Within HSE06 on r2SCAN geometries, an In atom (bonded to 6 O at 2.03 to 2.43 Å) in amorphous In-Ga oxide (In:Ga = 1:5) (defect-free, quenched sample 8) (remark: such values missed their lab check, which had only other elements; a learned potential made the glass) is found to have a nuclear quadrupole interaction constant C_Q(¹¹⁵In) of -324 MHz.
interstitial O near the interface of SiO2 on the polar faces of 4H-SiC (2.2 Å into the 4H-SiC from interface 2, the C face, (000-1), of 4H-SiC against SiO2, bonded to 3 Si at charge +2, bonded to 1 C + 2 Si at charge -2, Fermi level at the VBM of 4H-SiC, against O2 molecules) was studied in HISS (remark: one site in one model; includes a wider rearrangement of the stack; the defect moves or rebonds away from this site; its depth differs with its charge; not checked against measurements), where its E^f (q = +2) equals -3.50 eV.
An O atom (neighbours In at 2.04 Å (which has 5 O), In at 2.08 Å (6 O), In at 2.10 Å (4 O); 2.67 Å from the defect) at an O vacancy holding one H (charge -1; as H on metal; the missing O was bonded to 2 In and 2 Zn; nearest metals Zn at 1.7 Å, In at 1.9 Å, Zn at 2.2 Å, In at 2.4 Å and Zn at 3.3 Å) in a-InGaZnO (In:Ga:Zn = 3:1:1) was studied in LAK on r2SCAN geometries (remark: such values missed their lab check; a learned potential made the glass; it may ionize in a larger cell; metals trap two of the electrons, and in HSE06 such forms are almost never as stable as charge +1), where its nuclear quadrupole coupling constant C_Q of ¹⁷O equals 4.13 MHz and its EFG asymmetry parameter η equals 0.55.
Within r2SCAN+rVV10, a surface Ta atom (bonded to H and 10 Ta; level with the adsorbate-free surface's top heavy atom; one of 4 alike) beside reacted H2S (split into S (on Ta) and 2 × H (on Ta)) on bare Ta(110) slab (coverage = 0.81/nm2) (remark: other products may be lower) is found to have a bond length d(Ta-H) of 2.01 Å, a Ta-Ta bond length (min) of 2.76 Å and a maximum Ta–Ta bond length of 3.36 Å.
the reaction CHCHCCHCH* → CHCHCCHC* + H* on Al-terminated NiAl(100) was studied in RPBE//rev-vdW-DF2, where its Ea from the adsorbed reactant equals 2.26 eV.
the aqueous conversion of [ScCl(H2O)5]²⁺ (octahedral, singlet) to [ScCl(H2O)6]²⁺ (pentagonal bipyramidal, singlet) (reaction balanced with liquid water) was studied in PBE0-D3(BJ)/SMD//B3LYP-D4 with no outer waters (remark: not checked against measurements), where its standard Gibbs free energy change at 25 °C equals 16.1 kJ/mol.
Within rev-vdW-DF2, the reaction IrCl(CO)3* → Ir(CO)3* + Cl* on Al/Ir-terminated IrAl(110) precovered with 3.9 C2H5 per nm² (1.02 nm² cell) (remark: this method missed its lab check on clean surfaces' barriers; the saddle has no imaginary mode on a rigid slab) is found to have an Ea from the adsorbed reactant of 0.33 eV.
the reaction SiBrI3* → SiBrI2* + I* on Mo/Si-terminated tetragonal MoSi2(110) was studied in harmonic transition-state theory on rev-vdW-DF2 (remark: this method missed its lab check on barriers; the barrier may be too low, as DFT didn't follow the whole path), where its base-10 logarithm of the forward reaction rate constant in s⁻¹ at 200 °C equals 9.2, its base-10 logarithm of the forward reaction rate constant in s⁻¹ at 300 °C equals 9.7, its base-10 logarithm of the forward reaction rate constant in s⁻¹ at 400 °C equals 10.1, its log10 of the site-normalized backward rate constant in s⁻¹ at unit coverages, 300 °C equals 2.2 and its log₁₀ of the surface reaction probability per collision from the gas phase at 300 °C equals 0.0.